Calculated properties

Within PBEsol on rescaled r2SCAN geometries, the W_Mo-N_i pair in cubic molybdenum (Im-3m) (3.93 Å pair in a 108-site cell, 1 host atom common to both first shells, N–Mo coordination number 6) (remark: not checked against measurements) is found to have a binding energy E_b (positive values indicate an attractive interaction) of -0.030 eV. Within RPBE on rescaled r2SCAN geometries, the Al_Ru–P_Ru defect pair in hexagonal ruthenium metal (P63/mmc) (separated by 2.90 Å, their lattice sites by 2.65 Å, 2 host atoms adjacent to both, 96-site supercell) (remark: the same calculation in r2SCAN missed its lab check on indium's pairs in Cu and Ag; the interaction reaches far, so further shells and periodic images may matter) is found to have a binding energy E_b (positive values indicate an attractive interaction) of 0.134 eV. The Rh_Cu-N_i pair in cubic copper (Fm-3m) (108-site cell, d_pair = 3.09 Å, 3 host neighbors in common, CN(N–Cu) = 6) was studied in DFT-r2SCAN (remark: not checked against measurements), where its binding energy E_b (positive values indicate an attractive interaction) equals -0.058 eV. The chlorine-oxygen complex with each atom occupying its own iridium vacancy in an off-centre position in cubic iridium (Fm-3m) (supercell, N_sites = 108) was studied in DFT-r2SCAN (remark: this method missed its lab check on indium's pairs in Cu and Ag; may include binding to the vacancies beside the guests; the two sharing one site, which wasn't tried, may be lower; the interaction reaches far, so further shells and periodic images may matter), where its binding energy (most stable structure identified, positive for attraction and negative for repulsion) equals 1.935 eV. Ca adatom on free-standing graphene with a F-passivated six-atom pore (one ring missing), one F on each of the 6 rim atoms was studied in rev-vdW-DF2 on r2SCAN+rVV10 geometries (remark: the same calculation in r2SCAN+rVV10 missed its lab check; a lower state that displaces an atom of the sheet isn't counted), where its E_sheet + E_free atom − E_sheet+atom at the most stable site equals 1.84 eV and its energy at the most stable site relative to an adatom on the pristine sheet equals -0.92 eV. Within rev-vdW-DF2 on r2SCAN+rVV10 geometries, Nb adatom on a free-standing 1T-PtSe2 monolayer with a nearest-neighbour Se divacancy across the layer, one vacancy in the top and one in the bottom face (remark: the same calculation in r2SCAN+rVV10 missed its lab check; may not be converged; a lower state that displaces an atom of the sheet isn't counted) is found to have an E_sheet + E_free atom − E_sheet+atom at the most stable site of 7.26 eV. Within r2SCAN+rVV10, one Y atom on defect-free freestanding single-layer InSe (remark: this method missed its lab check; a lower state that displaces an atom of the sheet isn't counted) is found to have an E_sheet + E_free atom − E_sheet+atom at the most stable site of 3.50 eV and an energy relative to bulk Y at its deepest site of 0.83 eV.